Calculated properties

Ga2CO (R3m) | GGA-PBEsol | density of states N(E) averaged over approximately E$_F$ ± 0.4 eV 0.115 states/eV per atom
cubic Laves phase ZrW$_2$ | GGA-PBEsol | density of states N(E) averaged over approximately E$_F$ ± 0.4 eV 0.484 states/eV per atom
TaMoS$_4$ (P$\bar{6}$m2), As-on-S substitution (next to 3 Ta), 25% As substitution | GGA-PBE | density of states N(E) averaged over approximately E$_F$ ± 0.4 eV 0.275 states/eV per atom
TiAlC$_2$ (R$\bar{3}$m), S-on-C substitution, 1/14 substitution | GGA-PBE | density of states N(E) averaged over approximately E$_F$ ± 0.4 eV 0.353 states/eV per atom
C15 HfV$_2$ | GGA-PBE (remark: doubtful) | density of states N(E) averaged over approximately E$_F$ ± 0.4 eV 1.800 states/eV per atom
ordered Ta$_{0.5}$Nb$_{0.5}$N (P$\bar{6}$m2), Bi-on-Ta substitution, 1/9 substitution | r²SCAN | density of states N(E) averaged over approximately E$_F$ ± 0.4 eV 0.173 states/eV per atom
Si$_7$C (Amm2), Al-on-Si substitution (site 5 of 5), 1/28 substitution | GFN1-xTB (tight binding) | density of states N(E) averaged over approximately E$_F$ ± 0.4 eV 0.216 states/eV per atom
Co$_3$NiSi$_8$ (Cmmm), neutral antisite Ni on the Si sublattice (next to 2 Co and 2 Ni), 24 atoms/cell | GGA-PBEsol | density of states N(E) averaged over approximately E$_F$ ± 0.4 eV 0.416 states/eV per atom